DFT results

With ωB97M-V//r²SCAN+rVV10, we obtain for trimethylaluminium adsorbed on a full inhibitor layer of (dimethylamino)trimethylsilane (bound by SiMe3(NMe2) + H* → SiC3H9* + C2H7N; 2.8 per nm²) on amorphous SiO2 with 4.1 OH per nm² (1.45 nm² cell) (remark: not checked against measurements; one patch of a glass that a learned potential made; the slab has a lower form) a molecular adsorption energy (negative if bound) of -0.62 eV.
Calculations on bis(tert-butylimido)bis(dimethylamido)molybdenum adsorbed on a full inhibitor layer of (dimethylamino)trimethylsilane (bound by SiMe3(NMe2) + H* → SiC3H9* + C2H7N; 2.7 per nm²) on amorphous Al2O3 with 7.2 OH per nm² (1.11 nm² cell) with ωB97M-V//r²SCAN+rVV10 (remark: not checked against measurements; crowded by its periodic images; one patch of a glass that a learned potential made; the slab has a lower form) yield a molecular adsorption energy (negative if bound) of -1.05 eV.
With optB88-vdW//r²SCAN+rVV10, we obtain for acetone adsorbed on clean (0001) facet of Ru (1.01 nm² supercell) (remark: not checked against measurements) a molecular adsorption energy (negative if bound) of -1.05 eV.
With optB88-vdW//r²SCAN+rVV10, we obtain for MoCl5 adsorbed on a full inhibitor layer of 1,3-diisopropylimidazol-2-ylidene (bound by IiPr → C9H15N2* + ½ H2; 1.3 per nm²) on clean (110) facet of W (1.48 nm² supercell) (remark: not checked against measurements; the inhibitors move aside, over an unknown barrier) a molecular adsorption energy (negative if bound) of -5.67 eV.
Calculations on tetrakis(dimethylamido)zirconium adsorbed on a full inhibitor layer of butanethiol (bound by BuSH → C4H9S* + ½ H2; 5.6 per nm²) on bare TiN(100) (1.78 nm² cell) with r²SCAN+rVV10 (remark: not checked against measurements; the reference layer relaxed to a lower form) yield a molecular adsorption energy (negative if bound) of -0.56 eV.
With r²SCAN+rVV10, we obtain for p-toluidine adsorbed on amorphous Si3N4 surface with 4.3 NH2 nm⁻² and 4.3 NH nm⁻² (1.16 nm² supercell) (remark: not checked against measurements; one patch of a glass that a learned potential made; the slab has a lower form) a molecular adsorption energy (negative if bound) of -0.91 eV.
With HSE06-D3(BJ)//r²SCAN+rVV10, we obtain for isopropanol adsorbed on amorphous HfO2 with 6.7×10¹⁴ OH/cm² (1.19 nm² supercell) (remark: not checked against measurements; one patch of a glass that a learned potential made) a molecular adsorption energy (negative if bound) of -1.26 eV.